Calculated properties

crystal; space group; system; theory; remark; result
V5CoY6O24; No. 22; -; r2SCAN+U; -; K_0 137 GPa
BaCHF2; No. 2; -; r2SCAN+rVV10; -; K_0 53 GPa
AcKS2; No. 166; -; r2SCAN meta-GGA; -; "crystallographic density D_x 4.39 g/cm3; formation energy ΔE_cp relative to the most competing phases -98 meV per atom; cohesive energy E_c 4.76 eV atom⁻¹"
Sm18Si4As17; P-3m1; wavelength: 633, thickness: 10; r2SCAN, for the best-conducting or the mean polarisation; above a zero of ε1 at 0.57 eV that is too damped to count; lowest plasmon energy ħω_p (highest-conductivity or averaged polarization) 11.05 eV